compound  system  functional  remark  minimum S-Ni distance between adsorbate S and surface Ni [Å]
H2S on clean NiSi(010) (Pnma setting, b the shortest axis)  not dissociated, surface concentration 0.89E14 cm-2  RPBE  the thin slab distorts; the surface is metastable, as it has a lower form; at best metastable, as a reacted form is lower in r2SCAN+rVV10; a bond of the surface opens  2.22
MeSH adsorbed on bare NiAl(110)  coverage 1.08 per nm², intact  vdW-DF2  -  2.50